Computed values

SrCa3Au4 (P3m1) by r2SCAN meta-GGA → c33 28.73 GPa, c44 8.57 GPa, Poisson's ratio ν_H in the Hill approximation 0.413, longitudinal sound speed in the polycrystalline material 2.402 km s⁻¹, transverse acoustic velocity v_T in polycrystalline form 0.923 km s⁻¹, Θ_D (elastic) 99.69 K